Computed values

1. interstitial nitrogen in an a-Ta2O5 stack contacted on both sides by TiN(001) electrodes, with an O excess of 5.2 nm⁻², 0.8 Å from the terminating plane of the electrode at interface 1, density per area 8.6×10¹³ cm⁻²: DFT-PBEsol (remark: one site in one model) number of Bader electrons that the electrode gains from the defect -0.82, Bader charge of the N atom -0.83 e
2. H interstitial in an Ru(0001)/amorphous HfO2/Ru(0001) stack, at interface 1, 4.2 Å from the electrode's outer plane, in amorphous HfO2, 10.5×10¹³ per cm²: DFT-r2SCAN (remark: one site in one model; another charge is nearly as low) number of Bader electrons that the electrode gains from the defect 0.39, Bader charge of the H atom 0.59 e, length of the H atom's shortest bond, to O 0.970 Å